DFT results

Crystal  Case  Functional  Remark  d(H–C) at the defect [Å]
4H-SiC  H$_{i}$–V$_{Si}$, 4H structure, net charge -1, C3v-symmetric geometry  HSE06 at r2SCAN's lattice  the ground state's spin is unsure  1.096